DFT results

Compound  Case  Functional  e²qQ/h for ⁶⁹Ga [MHz]  Local spin population from Voronoi analysis [electrons]
GaN  Mg_Ga–Li_Ga complex, charge -1, spin 1, about Cs symmetry, nucleus: Ga with 4 N at 1.92 to 1.96 Å, 1.92 Å from the atom with the most spin, mean of 2 alike  DD-PBE0 on HSE06 geometries  10.1  -0.004